| Formula | Space group | System | Functional | Computed energy band gap [eV] |
|---|---|---|---|---|
| boron antimonide | P4_2/mnm | under +2.4% shear between [110] and [001] | PBEsol | 0.50 |